According to HSE, HfPdPtRh (#47) has a density of states within about 0.2 eV of the Fermi energy of 0.596 states/eV per atom and an average band velocity magnitude at E<sub>F</sub> of 4.087 10⁵ m/s. At the optB88-vdW level, HfSi<sub>2</sub>W (#11) shows a density of states within about 0.2 eV of the Fermi energy of 0.325 states/eV per atom.